Ir2PtNiSi4 [Pm, no. 6] / MACE-MPA-0 (machine-learned potential) / formation energy: -0.65 eV/atom
Sr3AlN3 [P6_3/m, no. 176] / PBE / density: 4.036 g/cm³ / mean distance to the nearest neighbour: 2.154 Å / lattice constant a: 7.650 Å / lattice constant c: 5.388 Å / mean distance from Al to its 3 nearest neighbours: 1.862 Å
LiZn3 [P63/mmc], (0001) surface, 4.3 Å film / r2SCAN / work function: 3.89 eV
SiGe3H, 2D sheet / HSE06 / calculated smallest direct gap: 1.064 eV
Cd2AsCl [P3m1], (11-20) surface, 8.9 Å film / HSE06 / calculated band gap: 1.44 eV
scheelite-type zirconium silicate, neutral vacant zirconium site, 24-atom cell, from the pure elements / PBE / formation energy: 16.34 eV
2H-tungsten diselenide, neutral selenium self-interstitial, under +2.4% of biaxial strain in the (0001) plane, 24-atom cell, Se-rich / optB88-vdW (remark: doubtful: it includes the strain energy of another functional's geometry) / formation energy: 5.50 eV
RhPtO4 [Cmmm, no. 65], bismuth dopant on a rhodium site, 1 in 4 / RPBE (remark: doubtful: it includes the strain energy of another functional's geometry) / substitution energy: -0.06 eV
CoNiGeSi [Pmc21], (010) surface, 17.4 Å film / r2SCAN / work function: 4.36 eV
Pt3S2Se4 [P3m1, no. 156], antimony dopant on a sulfur site (site 1 of 2), 1 in 8 / r2SCAN+D3(BJ) / lattice constant a: 3.700 Å / lattice constant c: 15.16 Å / mean distance from the doped site to its 3 nearest neighbours: 2.637 Å / change in volume per atom: -0.758 %
Ga3PAs2 [P3m1, no. 156], neutral antisite phosphorus on the gallium sublattice (site 3 of 6), 36-atom cell / PBEsol / mean outward shift of the defect site's first shell of neighbours: 0.047 Å / largest shift of a host atom: 0.106 Å
LiNbO3-type InFeO3 [R3c, no. 161] / revTPSS (remark: not the ground state) / density of states within about 0.4 eV of the Fermi level: 0.244 states/eV per atom / spin polarisation near the Fermi level: -55.90 % / largest spin moment on one atom: 4.047 μB
Mg3ZnCd4S8 [Pm, no. 6] / PET-OMAD-S+D3(BJ) (machine-learned potential) / formation energy: -0.99 eV/atom
GeSnSSe [R3m, no. 160] / PBEsol / volume: 22.8 Å³/atom
HfWTi2O8 [Cmm2, no. 35] / HSEsol / largest spin moment on one atom: 0.474 μB
Rh3Co2Al5 [C2/m, no. 12] / SevenNet-0 (machine-learned potential) / volume: 12.9 Å³/atom
AgCuIn4, (100) slab, about 10 Å thick / PW91 (remark: doubtful) / density of states within about 0.2 eV of the Fermi level: 0.490 states/eV per atom
In2GaAl2As5 [R3m, no. 160] / r2SCAN+rVV10 / mean electron effective mass: 0.06 m_e
Na3ClI2 [P-3m1, no. 164] / rVV10 / calculated band gap: 2.96 eV
ZrMo2O8 [P-3m1] / LDA / calculated band gap: 3.12 eV
Au3AsS3 [R3c, no. 161] / PBEsol / mean electronic relative permittivity: 12.01 / long-wavelength refractive index (mean over directions): 3.465
TiCo2NiSi5 [Imm2, no. 44], neutral boron in an interstitial position, 36-atom cell / r2SCAN+rVV10 / density of states within about 0.4 eV of the Fermi level: 0.337 states/eV per atom
Zr6FeS2 [P-62m] / LAK / formation energy: -0.60 eV/atom
Hg2ZnS3 [P3m1, no. 156], neutral vacant mercury site (site 1 of 2), 24-atom cell / PBE (remark: doubtful: the moment doesn't fit the electron count, so bands are partly filled on this k-mesh) / net spin moment of the cell: 0.774 μB / largest spin moment on one atom: 0.098 μB
PtTe [R-3m, no. 166], (10-11) surface, 10.1 Å film / PBE (remark: doubtful: it includes the strain energy of another functional's geometry) / surface energy: 0.68 J/m2
HfTiN2 [Pmmn], (010) surface, 6.6 Å film / PBE / work function: 2.45 eV
Ta3Al5 [P4/mmm], Ga substituting for Al (next to 8 Al and 4 Ta), 1 in 20 / PBEsol / density of states within about 0.4 eV of the Fermi level: 0.440 states/eV per atom
LiRhAl2 [Fm-3m, no. 225], neutral antisite aluminum on the rhodium sublattice, 32-atom cell, from the pure elements / LAK (remark: doubtful: it includes the strain energy of another functional's geometry) / formation energy: 2.10 eV
MoFeGa2Ge2 [P-4m2, no. 115] / LDA / density of states within about 0.4 eV of the Fermi level: 0.714 states/eV per atom / spin polarisation near the Fermi level: -25.64 % / largest spin moment on one atom: 1.541 μB
FeCo5 [P-6m2, no. 187], (11-20) surface, 6.1 Å film / MACE-MPA-0 (machine-learned potential) / surface energy: 2.51 J/m2
zirconium nitride (ZrN) [P6_3/mmc, no. 194], neutral oxygen in an interstitial position, 36-atom cell / PBE / largest shift of a host atom: 0.279 Å
K3TaSb2O9 [P-3m1, no. 164], neutral vacant oxygen site (next to 1 Sb and 1 Ta), 30-atom cell / LDA / mean outward shift of the defect site's first shell of neighbours: 0.022 Å / largest shift of a host atom: 0.329 Å